{"formula": "trigonal TiP2O6F2", "sg": "P-3m1", "case": "nanosheet, 2 layers", "xc": "HISS", "calculated Eg^dir [eV]": 4.984, "reciprocal of the direction-averaged inverse hole effective mass [m_0]": 1.180}
{"formula": "trigonal Nb3TeI7", "sg": "P3m1", "case": "nanosheet, 1 layer", "xc": "DFT (LDA)", "calculated Eg^dir [eV]": 0.605}